Relaxed structures from a DFT study of the gas-phase ligand exchange TaH3Cp2 + AlH3 → TaH4Cp + AlH2Cp

They can include metastable forms and fragments. Learned potentials proposed many of the starting structures.

A free molecule (5 C, 9 H and 1 Ta atoms, singlet), relaxed in ωB97X-D3(BJ):
15
pbc="F F F"
Ta 0.537 1.09 0.03
C 0.47 -1.242 0.698
H 1.24 -1.64 1.357
C -0.749 -0.636 1.117
H -1.06 -0.483 2.15
C -1.483 -0.27 -0.039
H -2.466 0.197 -0.055
C -0.695 -0.599 -1.17
H -0.956 -0.413 -2.212
C 0.503 -1.219 -0.715
H 1.305 -1.596 -1.348
H 1.501 1.016 -1.449
H -0.889 2.133 0.019
H 1.303 2.7 0.074
H 1.441 0.963 1.544

The reactants' complex (1 Al, 10 C, 16 H and 1 Ta atoms, singlet), relaxed in ωB97X-D3(BJ):
28
pbc="F F F"
Ta 0.352 0.255 -0.265
C 0.436 2.236 1.059
H 0.253 3.212 0.613
C -0.543 1.399 1.665
H -1.605 1.624 1.745
C 0.098 0.221 2.112
H -0.396 -0.623 2.592
C 1.49 0.342 1.819
H 2.261 -0.387 2.063
C 1.703 1.594 1.185
H 2.661 2.001 0.871
C -0.661 -1.62 -1.402
H -1.734 -1.655 -1.587
C 0.005 -2.11 -0.256
H -0.475 -2.586 0.598
C 1.402 -1.87 -0.427
H 2.19 -2.154 0.269
C 1.592 -1.224 -1.676
H 2.546 -0.942 -2.116
C 0.308 -1.038 -2.267
H 0.105 -0.57 -3.228
H 0.137 1.506 -1.488
H 1.711 0.988 -1.04
H -1.332 0.757 -0.693
Al -2.905 0.228 -0.111
H -3.449 1.622 0.462
H -2.623 -0.906 0.993
H -3.526 -0.298 -1.491

An intermediate (1 Al, 10 C, 16 H and 1 Ta atoms, singlet), relaxed in ωB97X-D3(BJ):
28
pbc="F F F"
Ta -0.251 -0.811 -0.142
C -1.134 -2.602 1.145
H -2.168 -2.586 1.48
C -0.66 -3.145 -0.083
H -1.268 -3.624 -0.847
C 0.752 -2.965 -0.129
H 1.41 -3.274 -0.937
C 1.148 -2.314 1.071
H 2.163 -2.024 1.336
C -0.014 -2.091 1.856
H -0.045 -1.598 2.827
C -0.58 1.549 -1.302
H -1.096 0.743 -1.841
C 0.711 2.078 -1.621
H 1.424 1.609 -2.299
C 0.931 3.221 -0.837
H 1.839 3.824 -0.814
C -0.251 3.446 -0.041
H -0.387 4.247 0.685
C -1.177 2.437 -0.351
H -2.153 2.289 0.109
H -1.264 -1.239 -1.523
H 0.68 -0.919 -1.656
H -1.965 -0.412 0.128
Al 0.745 1.564 0.661
H -0.45 0.45 1.256
H 1.405 0.096 0.004
H 1.652 2.051 1.865
